Calculated properties

crystal; space group; case; functional; remark; result
Co₂AgCu; R3̄m; (112̄0) surface plane, 6.5 Å film; DFT (r2SCAN); -; "mean nearest-neighbor separation 2.445 angstrom; slab thickness between the outermost nuclei 5.868 angstrom; smallest interatomic separation 2.307 angstrom"
AlGa₃Se₄TeS; Pm; -; PET-OMat-S+D3(BJ) (machine-learned potential); -; "S-wave velocity of the polycrystalline material 2.084 km s⁻¹; θD^el 227.7 K"
IrSn4; P4/nbm; (100) surface, 9.5 Å film; DFT-PBEsol; -; surface energy per unit area 1.10 J/m2
Pt₄NiCu₅; C2/m; (100) surface plane, 13.0 Å film; EAM (force field); -; surface energy per unit area 2.65 J/m2
V₂Pd₅; C2/c; -; HISS; -; magnetization M 0.82 μB/atom
AgP₂F₁₂; P1̄; -; rVV10; -; volume per atom 12.5 Å³ per atom
SrNiTeO₆; P312; (112̄0) surface plane, 5.0 Å film; hybrid DFT (HSE06); -; calculated energy gap 3.30 eV
YZnGa₂; P4/mmm; point defect Lu_Y, 1 in 8; SevenNet-0 (machine-learned potential); -; substitution energy 0.13 eV
NiAl₅; -; (110)-oriented film, about 8 Å thick, with Cu for the outermost Al; DFT-PBEsol; -; density of states N(E) averaged over approximately EF ± 0.2 eV 0.414 states/eV per atom
Mg₂NiCu₃; R3̄m; point defect Zn_Mg, 1 in 8; DFT-PBEsol; -; density of states N(E) averaged over approximately EF ± 0.4 eV 0.399 states/eV per atom
TiIrCuAl; F4̄3m; point defect Pt_Ir, 1 in 8; hybrid DFT (HSE06); doubtful: it includes the strain energy of another functional's geometry; substitution energy -0.34 eV
Sr₂CaMoN₄; Pmn2₁; point defect Ca_Sr×, 32-atom cell; hybrid DFT (HSE06); -; "average outward breathing displacement of the defect's nearest neighbours -0.102 angstrom; largest displacement magnitude among host-lattice atoms 0.163 angstrom"
Hf₂ZnN; R3̄m; (112̄0) surface plane, 6.4 Å film; hybrid DFT (HSE06); -; density of states N(E) averaged over approximately EF ± 0.2 eV 0.520 states/eV per atom
Sc₂Co₃Si; P6₃/mmc; (101̄0) surface plane, 4.3 Å film; DFT (r2SCAN); doubtful: it includes the strain energy of another functional's geometry; surface energy per unit area 1.89 J/m2
Ti₂VC₃; I4/mmm; (100) surface plane, 6.0 Å film; hybrid DFT (HSE06); -; calculated energy gap 0.00 eV
C15 TiCo2; Fd-3m; Pb substituting for Ti, 1 in 8; DFT-PBEsol; -; density of states N(E) averaged over approximately EF ± 0.4 eV 1.407 states/eV per atom
Y5ScSb6; C2/m; neutral Sb interstitial, 36-atom cell, from the pure elements; hybrid DFT (HSE06); doubtful: it includes the strain energy of another functional's geometry; defect formation energy 3.53 eV
Ge₂Si₃C₅; -; point defect P_Si (site 2 of 3) in a sheet, 1 in 12; DFT (LDA); doubtful; WF 4.49 eV
MgCdHg₆Se₈; Amm2; point defect Cd_Hg× (site 3 of 3), 32-atom cell; DFT-PBEsol; -; calculated energy separation between the highest filled and lowest empty states 0.000 eV
BaCaZnS₃; Cmcm; point defect V_Ca×, 36-atom cell; rMS-RPBEl; doubtful: the moment doesn't fit the electron count, so bands are partly filled on this k-mesh; "total magnetic moment per cell 1.501 μB; largest local spin magnetic moment μ_spin 0.152 μB"
Co4SnSb12; Im-3; neutral Sb-on-Co antisite, 34-atom cell; PBEsol+DMFT; -; "maximum PM-phase persistent d-shell moment 0.091 μB; maximum short-time (τ = 0) d-shell moment 1.326 μB"
Z-phase TaCrN; P4/nmm; (100) surface, 12.0 Å film; DFT-PBEsol; -; WF 4.31 eV
Hf₂TaWSi₂; Pmn2₁; -; DFT (r2SCAN); -; "unit-cell parameter a 3.534 angstrom; b 6.924 angstrom; lattice parameter c 8.297 angstrom; volumetric mass density 12.72 g/cc; mean nearest-neighbor separation 2.607 angstrom; average bond length from Hf to its 4 closest atoms 2.744 angstrom"
InBi; Cmce; neutral In interstitial, 32-atom cell; HLE17; -; density of states N(E) averaged over approximately EF ± 0.4 eV 0.501 states/eV per atom
YAl3O6; C2/c; (001) surface, 10.2 Å film; hybrid DFT (HSE06); -; "mean nearest-neighbor separation 1.814 angstrom; slab thickness between the outermost nuclei 8.884 angstrom; smallest interatomic separation 1.737 angstrom"
HfSnSe₄; P1̄; -; vdW-DF-C09; -; calculated energy gap 0.00 eV
Ag₅Cu₄; Fmmm; -; PET-MAD-S 1.6 (machine-learned potential); without LO-TO splitting; highest optical phonon frequency at Γ 229 cm-1
FeIr4Zn; -; (110) film, about 8 Å thick, with Os for the outermost Fe; DFT (LDA); -; "density of states N(E) averaged over approximately EF ± 0.2 eV 1.117 states/eV per atom; spin polarisation in the vicinity of the Fermi level -4.24 %; largest local spin magnetic moment μ_spin 1.709 μB"
Lu₂Si₂O₇; P2₁/c; (010) surface plane, 10.6 Å film; r2SCAN+rVV10; -; EA 2.47 eV
Ca₂Pb₄Se₃S₃; Pmmm; -; N12-SX; -; median optical transition energy E_med 4.270 eV
FrLi₃S₂; P3̄m1; -; DFT (r2SCAN); -; calculated energy gap 2.94 eV
Nb₁₁Mo; Cmmm; (010) surface plane, 6.9 Å film; hybrid DFT (HSE06); -; density of states N(E) averaged over approximately EF ± 0.2 eV 0.978 states/eV per atom